L21 TiFe$_2$Ga, +1.5% equibiaxial strain in (001)
functional: AM05
remark: doubtful: the cells may differ in a second way, such as a distortion that only some of them made, so their differences needn't come from the stated change
density of states within about 0.2 eV of the Fermi level: 0.955 states/eV per atom

Li$_2$Ba$_2$AsBi (Pmma)
functional: GGA-PBEsol
volume: 29.3 Å³ per atom